| compound | space group | method | bulk modulus B [GPa] |
|---|---|---|---|
| MnRbSe₂ | I4̄m2 | r2SCAN+rVV10 | 33 |
| Zr4VN4 | I4/m | r²SCAN | 198 |
| Ca2IrPt3Ga4 | P-4m2 | r²SCAN | 122 |
| CoScGe | Pnma | r²SCAN | 116 |
| Al₂InTi₉ | P4/mmm | r²SCAN | 102 |
| NdMnB4 | Pbam | r²SCAN | 170 |
| Y6PdSi2 | P-62m | r²SCAN | 67 |
| GaAuTi | P6₃/mmc | r²SCAN | 133 |
| V2Se3 | P-1 | r²SCAN | 66 |
| SnRuCo₂Sc₄ | R3̄m | r²SCAN | 100 |
| Co₂Mn₂Ti₂GeSi | P4̄m2 | r²SCAN | 230 |
| Zn₄AgLa₂Ge₃ | P4̄m2 | r²SCAN | 83 |
| CrWY₂C₃ | Cm | r²SCAN | 151 |
| ordered LaGa₀.₂₅Al₀.₇₅ | Pmm2 | r²SCAN | 44 |
| UBi₂Cs₂S₆ | C2/m | r2SCAN+rVV10 | 35 |
| VMnCAs | P-3m1 | r²SCAN | 154 |